First-principles data

| formula | symmetry | system | theory | remark | result |
|---|---|---|---|---|---|
| BFeMn | P4/mbm | 1 + 1 superlattice | DFT-r2SCAN | doubtful: it includes the strain energy of another functional's geometry | formation enthalpy -0.14 eV/atom |
| GeSeSnTe | R3m | - | DFT-r2SCAN | - | cell volume per atom 28.2 Å^3/atom |
| Mn2Pd4SiGe | C2/m | 2 + 2 superlattice | DFT-PBEsol | - | density 9.136 g cm⁻³; average nearest-neighbor distance 2.502 Å; cell length a 10.16 Å; cell parameter along the b axis 3.177 Å; cell length c 14.33 Å; ∠(a, c) of the conventional cell 90.00 degrees |
| Pt$_{3}$Rb$_{2}$S$_{2}$Se$_{2}$ | Cmmm | 2 + 2 superlattice | WC | doubtful: it includes the strain energy of another functional's geometry | formation enthalpy -0.69 eV/atom |